{"formula": "NH₂/NH-terminated β-Si₃N₄(0001) (6.0 and 6.0 nm⁻², respectively)", "case": "reaction N-H* + AlH3(NMe3) → N-AlH2(NMe3)* + H2 (first ligand exchange), lateral cell size 1.50 nm²", "xc": "r²SCAN+rVV10", "remark": "charges from the smooth valence density", "AIM charge of the reacting N atom in the transition structure [e]": -1.88, "AIM charge of the reacting Al atom in the transition structure [e]": 2.29}
{"formula": "SiMe2(NMe2)2 adsorbed on bare InP(110)", "case": "adsorbed as the whole molecule, 0.68 per square nanometre", "xc": "ωB97M-V//r²SCAN+rVV10", "remark": "the same calculation in r2SCAN+rVV10 missed its lab check", "binding energy to the surface (negative if bound) [eV]": -1.37}